Calculated properties

Crystal  System  Functional  Remark  Result
thermal ALD of CuAl2 on Al/Cu-terminated θ-CuAl2(101) from [Cu(iPr-amd)]2, then AlCl3, then H2  doses: 10 Pa for 2 s then 100 Pa for 10 s then 100 Pa for 10 s, with 5 s purges, iPr-amd: N,N'-diisopropylacetamidinate  a mean-field microkinetic model on rev-vdW-DF2 (worse than guessing on published processes)  this model missed its lab check; growth from the precursor alone may be false; the precursor already loosens a ligand as it lands; the model has no sink for the precursor's carbon, so any that stays limits growth; saturation is unsure, as dense layers rebuild the surface; no growth of CuAl2, with solid C favoured; that may be false, as this functional puts deposition too far uphill; not yet steady  net Al growth per cycle (100 °C) 0.00 atoms/nm²; net Cu growth per cycle (100 °C) 0.043 atoms/nm²
thermal ALD of ZrAl3 on Al-terminated D023-ZrAl3(110) from Zr(CH3O)(MeCp)2(CH3), then Al(CH3)3, then H2  doses: 10 Pa for 2 s then 100 Pa for 10 s then 100 Pa for 10 s, with 5 s purges  a mean-field microkinetic model on RPBE//rev-vdW-DF2 (worse than guessing on published processes)  this model missed its lab check; the model has no sink for the precursor's carbon, so any that stays limits growth; no growth of ZrAl3, with solid ZrC favoured; that may be false, as this functional puts deposition too far uphill; not yet steady  net Al growth per cycle (200 °C) -0.025 atoms/nm²; net Zr growth per cycle (200 °C) 0.00 atoms/nm²
thermal ALD of NiAl on Al-terminated NiAl(100) from Ni(Me-amd)2, then AlCl3, then H2  doses: 10 Pa for 2 s then 100 Pa for 10 s then 100 Pa for 10 s, with 5 s purges, Me-amd: N,N'-dimethylacetamidinate  a mean-field microkinetic model on r2SCAN+rVV10//rev-vdW-DF2 (worse than guessing on published processes)  this model missed its lab check; growth from the precursor alone may be false; the precursor already loosens a ligand as it lands; the model has no sink for the precursor's carbon, so any that stays limits growth; unlimited, CVD-like growth from an endless supply of gas, off the film's composition, with solid C favoured  net Al growth per cycle (100 °C) 0.00 atoms/nm²; net Ni growth per cycle (100 °C) 0.34 atoms/nm²
thermal ALD of RhAl on Al/Rh-terminated RhAl(110) from Rh(C2H4)2Cp, then Al(C2H5)3  doses: 10 Pa for 2 s then 100 Pa for 10 s, with 5 s purges  a mean-field microkinetic model on RPBE//rev-vdW-DF2 (worse than guessing on published processes)  this model missed its lab check; the model has no sink for the precursor's carbon, so any that stays limits growth; no growth of RhAl, with solid C favoured; that may be false, as this functional puts deposition too far uphill  net Al growth per cycle (200 °C) 0.00 atoms/nm²; net Rh growth per cycle (200 °C) 0.00 atoms/nm²
thermal ALD of CuAl on Al/Cu-terminated η2-CuAl(001) (axes b < c < a) from Cu(hfac)(cod), then AlH3(N(CH3)3)  doses: 10 Pa for 2 s then 100 Pa for 10 s, with 5 s purges, cod: 1,5-cyclooctadiene, hfac: hexafluoroacetylacetonate  a mean-field microkinetic model on RPBE//rev-vdW-DF2 (worse than guessing on published processes)  this model missed its lab check; the precursor already loosens a ligand as it lands; the model has no sink for the precursor's carbon, so any that stays limits growth; some by-products' volatility is assumed; saturation is unsure, as dense layers rebuild the surface; the cycles deposit an excess of the co-reactant's metal, off the film's composition; the co-reactant alone keeps depositing its own metal  net Al growth per cycle (400 °C) 3.8e+06 atoms/nm²; net Cu growth per cycle (400 °C) 0.45 atoms/nm²
thermal ALD process for Ni2Al3 with Ni(CO)4 as the first precursor and Al(C2H5)3 as the second reactant on Al-terminated Ni2Al3(10-11)  doses: 10 Pa for 2 s then 100 Pa for 10 s, with 5 s purges  a mean-field microkinetic model on r2SCAN+rVV10//rev-vdW-DF2 (worse than guessing on published processes)  this model missed its lab check; growth from the precursor alone may be false; the model has no sink for the precursor's carbon, so any that stays limits growth; unlimited, CVD-like growth from an endless supply of gas, with solid C favoured; the precursor alone deposits more if its residues can form a compound  net Al growth per cycle (400 °C) 500 atoms/nm²; net Ni growth per cycle (400 °C) 370 atoms/nm²